DFT results

- Si–Cl bond cleavage in SiCl2(OH)-Cl via acid hydrolysis with H3O⁺ in water, 3 further explicit waters, etchant at 1 mol/L, associative path: LC-ωPBE-D3(BJ)/SMD//B3LYP-D4 (remark: this method missed its lab check; the change with temperature is unreliable; probably too high, as the hydronium must stay beside the bond) log10 of the per-bond transition state theory rate in s⁻¹ at 80 °C in 1 M etchant 0.1, log10 of the per-bond transition state theory rate in s⁻¹ at 160 °C in 1 M etchant 0.4
- aqueous cleavage of the Si-F bond of Si(OSiH3)(OH)2-F (a cluster model of fluorinated SiO2) by water, 3 further explicit waters, in pure water, associative path: ωB97M-V/C-PCM//B3LYP-D4 (remark: this method missed its lab check; the change with temperature is unreliable) log10(k_Eyring/s⁻¹) per bond at 80 °C in pure water -0.2, log10(k_Eyring/s⁻¹) per bond at 160 °C in pure water 0.5